DFT results

| Compound | Symmetry | Case | Functional | Remark | Result |
|---|---|---|---|---|---|
| LaN₂SbY | I4mm, #107 | - | GGA-PBEsol | - | heat of formation -0.85 eV/atom |
| AuCl₂Rb₃ | I4/mmm, #139 | - | AM05 | - | calculated E_g (direct) 2.993 eV |
| ordered CuInS₀.₅Te₁.₅ | C2, #5 | - | MACE-MPA-0 (machine-learned potential) | - | polycrystalline shear modulus in the Voigt-Reuss-Hill approximation 18.55 GPa; VRH Young's modulus 49.23 GPa; Hill-averaged Poisson ratio 0.327; speed of sound (longitudinal, polycrystalline) 3.598 km/s; transverse wave speed c_T in a polycrystalline solid 1.825 km/s; Debye temperature from elastic constants 198.8 K |
| MoNbP₃V | R3, #146 | - | r²SCAN | - | a 5.617 Å; cell parameter along the c axis 9.625 Å; density ρ 6.302 g/cc; mean distance to the closest neighbouring atom 2.445 Å; mean separation ⟨d⟩ between molybdenum and its 6 closest neighbors 2.468 Å |
| In₅YZn | P4/mmm, #123 | - | optB88-vdW | - | heat of formation -0.18 eV/atom |
| F₆GaNaSr | P312, #149 | - | MS-PBEl | - | heat of formation -3.05 eV/atom |
| AsGa₂InN₂ | Cm, #8 | - | WC | - | average DOS within approximately ±0.4 eV of the Fermi level 0.047 states/eV per atom |
| MoW₄Zr | F-43m, #216 | - | PET-OMAD-S (machine-learned potential) | - | incompressibility 243 GPa |
| O₆Sb₂SnSr | R3, #146 | [0001] axis strained uniaxially by +4.5% | r²SCAN | doubtful | calculated band gap 3.69 eV |
| CdFHO | Pmn2₁, #31 | - | r2SCAN+D3(BJ) | - | static relative permittivity 7.5 |
| AlGa₂Zr | P4/mmm, #123 | - | GGA-PBEsol | - | heat of formation -0.51 eV/atom |
| Mn₂NbV | Fm-3m, #225 | - | LDA | - | average DOS within approximately ±0.2 eV of the Fermi level 0.386 states/eV per atom; polycrystalline shear modulus in the Voigt-Reuss-Hill approximation 110.5 GPa; VRH Young's modulus 290.9 GPa; second-order elastic constant C11 510.2 GPa; second-order elastic constant C12 141.1 GPa; second-order elastic constant C44 77.35 GPa |